| crystal | symmetry | system | theory | remark | isotropic ³³S hyperfine constant [MHz] | dipolar part T of the ³³S hyperfine tensor (A∥ = A_iso + 2T) [MHz] |
|---|---|---|---|---|---|---|
| monoclinic hafnium(IV) oxide | P21/c | Mg_Hf–S_O center, charge +1, spin 1/2, on the O site with 3 Hf at a mean 2.08 Å, about C1 symmetry, nucleus: S with 1 O at 1.61 Å, 1 Mg at 2.43 Å and 2 Hf at 2.70 to 2.95 Å, part of the defect and with the most spin | DD-PBE0 on HSE06 geometries | this charge is never the stable one; the isotropic part lacks core polarization | 88.4 | 66.5 |